Computed values

Crystal & Symmetry & Functional & Remark & Li$_{2}$GeS$_{3}$–Li$_{2}$GeSe$_{3}$ mixing energy (Cc endmembers as reference) [meV atom⁻¹] \\
\hline
Li$_{2}$GeSeS$_{2}$ & Cc & r2SCAN & doubtful: it includes the strain energy of another functional's geometry & 10.60 \\